DFT results

Within GGA-PBEsol, interstitial Ge diffusion in AlN (path: the lowest for long-range travel within one plane, charge 0) (remark: a rival form or path lies close; not checked against measurements) is found to have a migration volume (positive if pressure raises the barrier) of 0.1 Å³, a slope of the migration barrier with tensile biaxial strain in the (001) plane of 20 meV/%, a slope of the migration barrier with tensile strain under uniaxial stress along [100] (minimum over orientations) of -75 meV/% and a slope of the migration barrier with tensile strain under uniaxial stress along [100] (maximum over orientations) of 171 meV/%.

Within r2SCAN meta-GGA, interstitial B diffusion in cubic diamond (C) (path: the lowest for long-range travel, charge -1) (remark: this method missed its lab check) is found to have a migration volume (positive if pressure raises the barrier) of -0.6 Å³, a slope of the migration barrier with tensile biaxial strain in the (001) plane (minimum over orientations) of -254 meV/%, a slope of the migration barrier with tensile biaxial strain in the (001) plane (maximum over orientations) of 236 meV/%, a slope of the migration barrier with tensile strain under uniaxial stress along [110] (minimum over orientations) of -152 meV/% and a slope of the migration barrier with tensile strain under uniaxial stress along [110] (maximum over orientations) of 198 meV/%.

Within r2SCAN meta-GGA, diffusion of Al-site Ge via Al vacancies in Al (path: the lowest for long-range travel) (remark: the same calculation in PBEsol missed its lab check) is found to have a migration volume (positive if pressure raises the barrier) of 3.9 Å³, a slope of the migration barrier with tensile biaxial strain in the (111) plane (minimum over orientations) of -31 meV/%, a slope of the migration barrier with tensile biaxial strain in the (111) plane (maximum over orientations) of -17 meV/%, a slope of the migration barrier with tensile strain under uniaxial stress along [100] (minimum over orientations) of -46 meV/% and a slope of the migration barrier with tensile strain under uniaxial stress along [100] (maximum over orientations) of 11 meV/%.

Diffusion of Pt-site Cu via Pt vacancies in Pt (path: the lowest for long-range travel) was studied in RPBE (remark: a rival form or path lies close; the same calculation in PBEsol missed its lab check), where its migration volume (positive if pressure raises the barrier) equals 2.4 Å³, its slope of the migration barrier with tensile biaxial strain in the (111) plane (minimum over orientations) equals -51 meV/%, its slope of the migration barrier with tensile biaxial strain in the (111) plane (maximum over orientations) equals -17 meV/%, its slope of the migration barrier with tensile strain under uniaxial stress along [100] (minimum over orientations) equals -73 meV/% and its slope of the migration barrier with tensile strain under uniaxial stress along [100] (maximum over orientations) equals 28 meV/%.

Interstitial O diffusion in C54-TiSi$_{2}$ (path: the lowest for long-range travel along one line) was studied in GGA-PBEsol (remark: a rival form or path lies close; not checked against measurements), where its migration volume (positive if pressure raises the barrier) equals 2.0 Å³, its slope of the migration barrier with tensile biaxial strain in the (001) plane equals -125 meV/% and its slope of the migration barrier with tensile strain under uniaxial stress along [100] equals -8 meV/%.

Within GGA-PBEsol, interstitial Mg diffusion in Ge (path: the lowest for long-range travel, charge +2) (remark: the same calculation in r2SCAN missed its lab check) is found to have a migration volume (positive if pressure raises the barrier) of 5.1 Å³, a slope of the migration barrier with tensile biaxial strain in the (001) plane of -25 meV/%, a slope of the migration barrier with tensile strain under uniaxial stress along [110] (minimum over orientations) of -29 meV/% and a slope of the migration barrier with tensile strain under uniaxial stress along [110] (maximum over orientations) of 4 meV/%.

Fe migration by the interstitial mechanism in HfZrO4 (Pc) (an ordered alloy, path: the lowest for long-range travel along one line, charge +3) was studied in r2SCAN meta-GGA (remark: a change of spin could lower the barrier; a rival form or path lies close; not checked against measurements), where its migration volume (positive if pressure raises the barrier) equals -2.6 Å³.

Within r2SCAN meta-GGA, Ti migration by the interstitial mechanism in beta-Ga2O3 (C2/m) (path: the lowest for long-range travel along one line, charge +4) (remark: a rival form or path lies close; not checked against measurements) is found to have a migration volume (positive if pressure raises the barrier) of 2.3 Å³, a slope of the migration barrier with tensile biaxial strain in the (001) plane of -220 meV/% and a slope of the migration barrier with tensile strain under uniaxial stress along [100] of 54 meV/%.

Interstitial Cl diffusion in rutile GeO$_{2}$ (path: the lowest for long-range travel along one line, charge +1) was studied in HSE06 hybrid DFT (remark: a rival form or path lies close; not checked against measurements), where its migration volume (positive if pressure raises the barrier) equals -2.7 Å³, its slope of the migration barrier with tensile biaxial strain in the (001) plane equals 121 meV/%, its slope of the migration barrier with tensile strain under uniaxial stress along [100] (minimum over orientations) equals -9 meV/% and its slope of the migration barrier with tensile strain under uniaxial stress along [100] (maximum over orientations) equals 75 meV/%.

Diffusion of Si-site B via Si vacancies in MnP-type NiSi (Pnma) (path: the lowest for long-range travel along one line) was studied in RPBE (remark: a rival form or path lies close; not checked against measurements), where its migration volume (positive if pressure raises the barrier) equals 3.2 Å³, its slope of the migration barrier with tensile biaxial strain in the (001) plane equals 3 meV/% and its slope of the migration barrier with tensile strain under uniaxial stress along [100] equals -33 meV/%.

Interstitial S diffusion in GaN (path: the lowest for long-range travel within one plane, charge 0) was studied in HSE06 hybrid DFT (remark: a rival form or path lies close; not checked against measurements), where its migration volume (positive if pressure raises the barrier) equals -0.7 Å³, its slope of the migration barrier with tensile biaxial strain in the (001) plane equals -18 meV/%, its slope of the migration barrier with tensile strain under uniaxial stress along [100] (minimum over orientations) equals -41 meV/% and its slope of the migration barrier with tensile strain under uniaxial stress along [100] (maximum over orientations) equals 64 meV/%.

Interstitial P diffusion in GaAs (path: the lowest for long-range travel, charge +1) was studied in HSE06 hybrid DFT (remark: a rival form or path lies close; the same calculation in r2SCAN missed its lab check), where its migration volume (positive if pressure raises the barrier) equals -0.3 Å³, its slope of the migration barrier with tensile biaxial strain in the (001) plane (minimum over orientations) equals -28 meV/%, its slope of the migration barrier with tensile biaxial strain in the (001) plane (maximum over orientations) equals 39 meV/%, its slope of the migration barrier with tensile strain under uniaxial stress along [110] (minimum over orientations) equals -48 meV/% and its slope of the migration barrier with tensile strain under uniaxial stress along [110] (maximum over orientations) equals 40 meV/%.

Ge migration by the interstitial mechanism in bixbyite In2O3 (Ia-3) (path: the lowest for long-range travel, charge +4) was studied in GGA-PBEsol (remark: depends on the cell's size; a rival form or path lies close; not checked against measurements), where its migration volume (positive if pressure raises the barrier) equals -4.2 Å³, its slope of the migration barrier with tensile biaxial strain in the (001) plane (minimum over orientations) equals -156 meV/%, its slope of the migration barrier with tensile biaxial strain in the (001) plane (maximum over orientations) equals 178 meV/%, its slope of the migration barrier with tensile strain under uniaxial stress along [110] (minimum over orientations) equals -90 meV/% and its slope of the migration barrier with tensile strain under uniaxial stress along [110] (maximum over orientations) equals 186 meV/%.

Within RPBE, diffusion of Cu-site Ag via Cu vacancies in Cu (path: the lowest for long-range travel) (remark: the same calculation in PBEsol missed its lab check) is found to have a migration volume (positive if pressure raises the barrier) of 1.9 Å³, a slope of the migration barrier with tensile biaxial strain in the (111) plane (minimum over orientations) of -24 meV/%, a slope of the migration barrier with tensile biaxial strain in the (111) plane (maximum over orientations) of -14 meV/%, a slope of the migration barrier with tensile strain under uniaxial stress along [100] (minimum over orientations) of -55 meV/% and a slope of the migration barrier with tensile strain under uniaxial stress along [100] (maximum over orientations) of 29 meV/%.

Interstitial Cl diffusion in GaP (path: the lowest for long-range travel, charge +1) was studied in r2SCAN meta-GGA (remark: a rival form or path lies close; not checked against measurements), where its migration volume (positive if pressure raises the barrier) equals 3.2 Å³, its slope of the migration barrier with tensile biaxial strain in the (001) plane (minimum over orientations) equals -46 meV/%, its slope of the migration barrier with tensile biaxial strain in the (001) plane (maximum over orientations) equals 32 meV/%, its slope of the migration barrier with tensile strain under uniaxial stress along [110] (minimum over orientations) equals -33 meV/% and its slope of the migration barrier with tensile strain under uniaxial stress along [110] (maximum over orientations) equals 64 meV/%.

Within GGA-PBEsol, diffusion of Au-site Pt via Au vacancies in Au (path: the lowest for long-range travel) (remark: a rival form or path lies close; this method missed its lab check) is found to have a migration volume (positive if pressure raises the barrier) of 2.9 Å³, a slope of the migration barrier with tensile biaxial strain in the (111) plane (minimum over orientations) of -29 meV/%, a slope of the migration barrier with tensile biaxial strain in the (111) plane (maximum over orientations) of -11 meV/%, a slope of the migration barrier with tensile strain under uniaxial stress along [100] (minimum over orientations) of -66 meV/% and a slope of the migration barrier with tensile strain under uniaxial stress along [100] (maximum over orientations) of 30 meV/%.

Diffusion of Hf-site Ti via Hf vacancies in monoclinic HfO$_{2}$ (path: the lowest for long-range travel along one line, charge -4) was studied in HSE06 hybrid DFT (remark: a rival form or path lies close; not checked against measurements), where its migration volume (positive if pressure raises the barrier) equals 3.4 Å³, its slope of the migration barrier with tensile biaxial strain in the (001) plane equals -137 meV/% and its slope of the migration barrier with tensile strain under uniaxial stress along [100] equals -31 meV/%.

Within HSE06 hybrid DFT, interstitial Ge diffusion in Si (path: the lowest for long-range travel, charge 0) (remark: a rival form or path lies close; the same calculation in r2SCAN missed its lab check) is found to have a migration volume (positive if pressure raises the barrier) of 1.8 Å³, a slope of the migration barrier with tensile biaxial strain in the (001) plane (minimum over orientations) of -54 meV/%, a slope of the migration barrier with tensile biaxial strain in the (001) plane (maximum over orientations) of 39 meV/%, a slope of the migration barrier with tensile strain under uniaxial stress along [110] (minimum over orientations) of -52 meV/% and a slope of the migration barrier with tensile strain under uniaxial stress along [110] (maximum over orientations) of 24 meV/%.

Within HSE06 hybrid DFT, K migration by the interstitial mechanism in α-Al2O3 (R-3c) (path: the lowest for long-range travel within one plane, charge +1) (remark: a rival form or path lies close; not checked against measurements) is found to have a migration volume (positive if pressure raises the barrier) of -1.3 Å³, a slope of the migration barrier with tensile biaxial strain in the (001) plane of 190 meV/%, a slope of the migration barrier with tensile strain under uniaxial stress along [100] (minimum over orientations) of -14 meV/% and a slope of the migration barrier with tensile strain under uniaxial stress along [100] (maximum over orientations) of 118 meV/%.

Within GGA-PBEsol, Mo migration by the vacancy mechanism in fcc Ir (Fm-3m) (path: the lowest for long-range travel, on Ir's site, paired with a vacancy of Ir) (remark: a rival form or path lies close; this method missed its lab check) is found to have a migration volume (positive if pressure raises the barrier) of 2.9 Å³, a slope of the migration barrier with tensile biaxial strain in the (111) plane (minimum over orientations) of -108 meV/%, a slope of the migration barrier with tensile biaxial strain in the (111) plane (maximum over orientations) of -103 meV/%, a slope of the migration barrier with tensile strain under uniaxial stress along [100] (minimum over orientations) of -159 meV/% and a slope of the migration barrier with tensile strain under uniaxial stress along [100] (maximum over orientations) of 33 meV/%.

Ag vacancy ($\mathrm{V_{Ag}}$) diffusion in Ag (path: a nearest-neighbour hop) was studied in r2SCAN meta-GGA (remark: the same calculation in PBEsol missed its lab check), where its migration volume (positive if pressure raises the barrier) equals 3.0 Å³, its slope of the migration barrier with tensile biaxial strain in the (111) plane (minimum over orientations) equals -25 meV/%, its slope of the migration barrier with tensile biaxial strain in the (111) plane (maximum over orientations) equals -17 meV/%, its slope of the migration barrier with tensile strain under uniaxial stress along [100] (minimum over orientations) equals -49 meV/% and its slope of the migration barrier with tensile strain under uniaxial stress along [100] (maximum over orientations) equals 20 meV/%.

Diffusion of Ti-site Cu via Ti vacancies in TiN (path: the lowest for long-range travel) was studied in r2SCAN meta-GGA (remark: a rival form or path lies close; not checked against measurements), where its migration volume (positive if pressure raises the barrier) equals 6.6 Å³, its slope of the migration barrier with tensile biaxial strain in the (001) plane (minimum over orientations) equals -197 meV/%, its slope of the migration barrier with tensile biaxial strain in the (001) plane (maximum over orientations) equals -182 meV/%, its slope of the migration barrier with tensile strain under uniaxial stress along [100] (minimum over orientations) equals -87 meV/% and its slope of the migration barrier with tensile strain under uniaxial stress along [100] (maximum over orientations) equals -75 meV/%.

Within r2SCAN meta-GGA, interstitial He diffusion in Rh (path: the lowest for long-range travel) (remark: the same calculation in PBEsol missed its lab check) is found to have a migration volume (positive if pressure raises the barrier) of 0.8 Å³, a slope of the migration barrier with tensile biaxial strain in the (111) plane (minimum over orientations) of -49 meV/%, a slope of the migration barrier with tensile biaxial strain in the (111) plane (maximum over orientations) of 9 meV/%, a slope of the migration barrier with tensile strain under uniaxial stress along [100] (minimum over orientations) of -7 meV/% and a slope of the migration barrier with tensile strain under uniaxial stress along [100] (maximum over orientations) of -2 meV/%.

Within HSE06 hybrid DFT, interstitial F diffusion in cubic BAs (path: the lowest for long-range travel, charge -1) (remark: a rival form or path lies close; not checked against measurements) is found to have a migration volume (positive if pressure raises the barrier) of 3.4 Å³, a slope of the migration barrier with tensile biaxial strain in the (001) plane (minimum over orientations) of -84 meV/%, a slope of the migration barrier with tensile biaxial strain in the (001) plane (maximum over orientations) of 27 meV/%, a slope of the migration barrier with tensile strain under uniaxial stress along [110] (minimum over orientations) of -154 meV/% and a slope of the migration barrier with tensile strain under uniaxial stress along [110] (maximum over orientations) of 71 meV/%.

Within RPBE, Ru migration by the vacancy mechanism in alpha-Ti (P63/mmc) (path: the lowest for long-range travel, on Ti's site, paired with a vacancy of Ti) (remark: a rival form or path lies close; the same calculation in PBEsol missed its lab check) is found to have a migration volume (positive if pressure raises the barrier) of 0.0 Å³, a slope of the migration barrier with tensile biaxial strain in the (001) plane of 12 meV/%, a slope of the migration barrier with tensile strain under uniaxial stress along [100] (minimum over orientations) of -25 meV/% and a slope of the migration barrier with tensile strain under uniaxial stress along [100] (maximum over orientations) of 54 meV/%.

Within GGA-PBEsol, diffusion of In-site Ti via In vacancies in InP (path: the lowest for long-range travel, charge -2) (remark: the same calculation in r2SCAN missed its lab check) is found to have a migration volume (positive if pressure raises the barrier) of 3.0 Å³, a slope of the migration barrier with tensile biaxial strain in the (001) plane (minimum over orientations) of -38 meV/%, a slope of the migration barrier with tensile biaxial strain in the (001) plane (maximum over orientations) of 43 meV/%, a slope of the migration barrier with tensile strain under uniaxial stress along [110] (minimum over orientations) of -27 meV/% and a slope of the migration barrier with tensile strain under uniaxial stress along [110] (maximum over orientations) of 32 meV/%.

Interstitial La diffusion in monoclinic ZrO$_{2}$ (path: the lowest for long-range travel along one line, charge +3) was studied in GGA-PBEsol (remark: a rival form or path lies close; not checked against measurements), where its migration volume (positive if pressure raises the barrier) equals -4.0 Å³, its slope of the migration barrier with tensile biaxial strain in the (001) plane equals 175 meV/% and its slope of the migration barrier with tensile strain under uniaxial stress along [100] equals 56 meV/%.

B migration by the interstitial mechanism in InGaZnO4 (P2/m) (with its cations ordered, path: the lowest for long-range travel along one line, charge +3) was studied in GGA-PBEsol (remark: a rival form or path lies close; not checked against measurements), where its migration volume (positive if pressure raises the barrier) equals 2.6 Å³, its slope of the migration barrier with tensile biaxial strain in the (001) plane equals -15 meV/% and its slope of the migration barrier with tensile strain under uniaxial stress along [100] equals -27 meV/%.

Ge migration by the vacancy mechanism in hcp Co (P63/mmc) (path: the lowest for long-range travel, on Co's site, paired with a vacancy of Co) was studied in GGA-PBEsol (remark: a rival form or path lies close; the same calculation in RPBE missed its lab check), where its migration volume (positive if pressure raises the barrier) equals 1.5 Å³, its slope of the migration barrier with tensile biaxial strain in the (001) plane equals -31 meV/%, its slope of the migration barrier with tensile strain under uniaxial stress along [100] (minimum over orientations) equals -41 meV/% and its slope of the migration barrier with tensile strain under uniaxial stress along [100] (maximum over orientations) equals 55 meV/%.

Diffusion of Ru-site Mn via Ru vacancies in Ru (path: the lowest for long-range travel) was studied in RPBE (remark: a rival form or path lies close; the same calculation in PBEsol missed its lab check), where its migration volume (positive if pressure raises the barrier) equals 1.4 Å³, its slope of the migration barrier with tensile biaxial strain in the (001) plane equals -60 meV/%, its slope of the migration barrier with tensile strain under uniaxial stress along [100] (minimum over orientations) equals -48 meV/% and its slope of the migration barrier with tensile strain under uniaxial stress along [100] (maximum over orientations) equals 19 meV/%.

Interstitial Au diffusion in zinc blende SiGe (F$\bar{4}$3m) (an ordered alloy, path: the lowest for long-range travel, charge -1) was studied in r2SCAN meta-GGA (remark: a rival form or path lies close; not checked against measurements), where its migration volume (positive if pressure raises the barrier) equals 0.6 Å³, its slope of the migration barrier with tensile biaxial strain in the (001) plane equals -4 meV/%, its slope of the migration barrier with tensile strain under uniaxial stress along [110] (minimum over orientations) equals -59 meV/% and its slope of the migration barrier with tensile strain under uniaxial stress along [110] (maximum over orientations) equals 56 meV/%.

Interstitial H diffusion in ZnTe (path: the lowest for long-range travel, charge -1) was studied in r2SCAN meta-GGA (remark: a rival form or path lies close; not checked against measurements), where its migration volume (positive if pressure raises the barrier) equals -3.0 Å³, its slope of the migration barrier with tensile biaxial strain in the (001) plane (minimum over orientations) equals -97 meV/%, its slope of the migration barrier with tensile biaxial strain in the (001) plane (maximum over orientations) equals 61 meV/%, its slope of the migration barrier with tensile strain under uniaxial stress along [110] (minimum over orientations) equals -123 meV/% and its slope of the migration barrier with tensile strain under uniaxial stress along [110] (maximum over orientations) equals 30 meV/%.